DFT results

At the DFT (r2SCAN) level, an In atom (with a share of the trapped electrons; neighbours O at 2.11, 2.13 and 2.21 Å; nearest metal Zn at 2.53 Å; 1.99 Å from the defect) at an O vacancy (charge 0; the missing O was bonded to 1 In and 2 Zn; nearest metals In at 2.0 Å, Zn at 2.2 Å, Zn at 2.6 Å, Ga at 3.1 Å and Ga at 3.3 Å) in a-InGaZnO4 at a low density of 4.75 g/cm³ (remark: a learned potential made the glass; includes a lasting rearrangement of the glass) shows an increase in s-electron count within the atomic sphere relative to the same atom without the defect of 0.14.
At the HSE06 ΔSCF on r²SCAN+rVV10 geometries level, a C atom (bonded to H, N and C; one of 2 alike) of intact adsorbed pyridine on dried amorphous SiO2, with strained, exposed Si and 1.4 free OH per nm² (coverage 0.69 per nm²) (remark: not checked against measurements; one small patch, and a learned potential made the glass; the surface is metastable, as it has a lower form; less sure, as electrons probably drifted into a level that the hole pulls down) shows a core-level C 1s binding-energy shift (relative to C bonded to H, N and C in gaseous pyridine) of 1.44 eV.